an N dangling bond (backed by three Ga) near the interface of Si3N4 on the polar faces of Al0.25Ga0.75N, 0.9 Å into the Al0.25Ga0.75N from interface 2, the N face, (000-1), of Al0.25Ga0.75N against Si3N4, total charge 0, reaction: N• + H2 → N-H + H; HISS (remark: one path at one site in one model; the released atom ends up bonded, not free; not checked against measurements); TS energy referenced to the separated reactants, neutral dangling bond and gas-phase H2: 0.85 eV; ΔEFS vs. DB⁰ + H2(g): -0.35 eV; ΔE(∞), reactants and products each at infinite separation: -0.29 eV